## octafluorocyclobutane adsorbed on a free monolayer of MoS2, coverage 0.72 per nm², intact
r²SCAN+rVV10 results
shortest nonbonded distance from adsorbate F to surface S: 3.28 Å